- the reaction Si2H6* + Cl* → SiH3SiH2* + HCl* on Si-terminated CoSi2(111) precovered with 9.0 Cl per nm², 1.12 nm² cell: harmonic transition-state theory on RPBE//rev-vdW-DF2 (remark: the surface itself rearranges; the layer rearranges into a higher form than its reference, and a lower one may exist; an adsorbed state may be short-lived; the barrier may be too high, as the path starts above the reactants' lowest state; may include a further rebuilding of the surface) log10 of the reverse rate constant in s⁻¹ at 300 °C, per site at unit coverages -4.3
- the reaction MoCl5* + SiI3* → MoCl4* + SiClI3* on Mo/Si-terminated tetragonal MoSi2(110): optB88-vdW//rev-vdW-DF2 (remark: the same calculation in rev-vdW-DF2 missed its lab check) activation barrier with respect to the separately adsorbed reactants 0.96 eV
- C dangling bond (backed by three C, a C on a Si site of the top layer) with added CH3 near the interface of SiO2 on the polar faces of 4H-SiC (model 4), depth 1.1 Å in the 4H-SiC, SiO2 on Si-face (0001), interface 1: HSE (remark: one site in one model; the site was built around H, so may be tight; a lower structure may be missing; its depth differs with its charge; not checked against measurements) dissociation energy into the defect plus a free CH3 radical (positive if bound), charge 0 conserved 2.71 eV, binding energy (positive if bound) relative to a free CH3 radical (Fermi level at the VBM of 4H-SiC) 1.23 eV, binding energy (positive if bound) relative to a free CH3 radical (Fermi level at mid-gap of 4H-SiC) 2.71 eV, binding energy (positive if bound) relative to a free CH3 radical (Fermi level at the CBM of 4H-SiC) 2.71 eV
- α-gallium(III) nitride, point defect Co_Ga, charge +1, spin 5/2, about C3v symmetry, nucleus: N with 1 Co at 1.91 Å and 3 Ga at 1.98 to 1.99 Å, 1.91 Å from the atom with the most spin, mean of 3 alike: PBEsol on HSE06 geometries a_iso(¹⁴N) 5.74 MHz, dipolar hyperfine coupling T of ¹⁴N (A∥ = A_iso + 2T) 1.30 MHz, ¹⁴N nuclear quadrupole coupling constant -0.30 MHz, Voronoi atomic spin population ρ 0.345 electrons
- breaking of the Si-N bond by H2PO4⁻(aq) in SiN_x modeled as the cluster Si(NH2)2F-N(SiH3)2, 3 additional explicit H₂O, etchant at 1 mol L⁻¹, associative reaction path: r2SCAN-D4/SMD//B3LYP-D4 (remark: this method missed its lab check; the change with temperature is unreliable; probably overstates the barrier, as another protonated group would leave first; ωB97M-V's Si-N barriers are far below those from measured etch rates) log10 of the Eyring rate constant per bond (s⁻¹) at 80 °C and 1 M etchant 6.5, log10 of the Eyring rate constant per bond (s⁻¹) at 160 °C and 1 M etchant 6.0
- amorphous multicomponent oxide with In, Ga and Zn cations in a mole ratio of 1:1:2, O atom (neighbours Ga at 1.98 Å (which has 4 O), In at 2.06 Å (6 O), In at 2.09 Å (5 O); 2.55 Å from the defect) at interstitial H (charge -1; as H on metal; nearest metals Zn at 1.6 Å, Ga at 1.7 Å, Ga at 3.5 Å, In at 3.5 Å and In at 3.6 Å): r2SCAN ΔSCF (remark: not checked against measurements; a learned potential made the glass; usually not the lowest form at this charge; without the cell's charged background, about 0.2 eV higher per unit of positive charge) O 1s core-level binding energy shift relative to the O average in the defect-free film -0.48 eV
- amorphous multicomponent oxide with In, Ga and Zn cations in a mole ratio of 5:1:6, O atom (bonded to 2 In, 1 Ga and 1 Zn; 2.84 Å from the defect) at an O vacancy with one H 3.2 Å away (charge -1; as H on metal; the missing O was bonded to 1 In, 1 Ga and 1 Zn; the metals nearest to the vacant site are In at 1.7 Å, In at 2.0 Å, In at 2.3 Å, Zn at 2.3 Å and Zn at 3.7 Å): HSE06 on r2SCAN geometries (remark: such values missed their lab check; a learned potential made the glass; the structure isn't a minimum in HSE06; metals trap two of the electrons, and in HSE06 such forms are almost never as stable as charge +1) nuclear quadrupole coupling constant C_Q of ¹⁷O 3.30 MHz
- boron monoarsenide (BAs) (F-43m), under (001)[100] shear, all other stress components relaxed: GGA-PBEsol τ_true(γ = 1.4%) 2.10 GPa, τ_true(γ = 3.5%) 5.25 GPa, τ_true(γ = 7%) 10.4 GPa, τ_true(γ = 10.5%) 15.3 GPa, τ_true(γ = 14%) 19.5 GPa, τ_true(γ = 17.5%) 23.2 GPa